MACE-MPA-0 (machine-learned potential) run on rock-salt InP in Fm-3m, (001) surface, 10.9 Å film finished: surface formation energy = 0.23 J/m^2 [measured: InP (F-43m): surface energy 0.86 J/m² (single crystal, (110) face, indentation bend fracture)]
r2SCAN+SOC run on VW2N3 in Amm2 finished: density of states within about 0.4 eV of the Fermi energy = 0.477 states/eV per atom
DFT (PBE) run on ordered CdSe0.4Te0.6 in Cm, Ag incorporated on the Cd sublattice (Ag_Cd) (site 3 of 5), substituted fraction x = 1/15 (remark: doubtful: the moment doesn't fit the electron count, so bands are partly filled on this k-mesh) finished: total spin magnetic moment of the cell = 0.541 Bohr magnetons, maximum local spin moment = 0.057 Bohr magnetons
DFT (PBEsol) run on rock-salt titanium nitride(1 1 0) surface in Fm-3m, 10.5 Å thick layer finished: surface formation energy = 3.16 J/m^2